First-principles data

- rhombohedral potassium hexafluoroarsenate in R-3: r2SCAN ε_∞ 1.97, lowest zone-centre optical mode frequency 65 cm⁻¹, highest phonon frequency at Γ with the non-analytical term correction 734 cm⁻¹
- rhombohedral bismuth magnesium titanate in R3: HSE06 ε_∞ 5.26, lowest zone-centre optical mode frequency 75 cm⁻¹, highest phonon frequency at Γ with the non-analytical term correction 726 cm⁻¹
- orthorhombic lithium magnesium phosphate in Pna21: r2SCAN ε_∞ 2.33
- rhombohedral AgScS2 in R3m: r2SCAN ε_∞ 7.44, lowest optical phonon frequency 37 cm⁻¹, highest phonon frequency at Γ with the non-analytical term correction 399 cm⁻¹, Ag vibrational wavenumber (in phase with its own images) 83 cm⁻¹
- cubic BaNb2Si3O12 in P213: r2SCAN ε_∞ 3.42, lowest optical phonon frequency 56 cm⁻¹, highest phonon frequency at Γ with the non-analytical term correction 1130 cm⁻¹, negative-permittivity bandwidth in the 770–1250 cm⁻¹ range 191 cm⁻¹
- orthorhombic Ca5Al2Sb6 in Pbam: r2SCAN ε_∞ 11.68, lowest zone-centre optical mode frequency 38 cm⁻¹, highest phonon frequency at Γ with the non-analytical term correction 312 cm⁻¹
- trigonal K2MgSnI6 in P312: r2SCAN ε_∞ 3.90
- monoclinic AuRhS2 in C2/m: r2SCAN ε_∞ 18.37, lowest zone-centre optical mode frequency 50 cm⁻¹, highest phonon frequency at Γ with the non-analytical term correction 391 cm⁻¹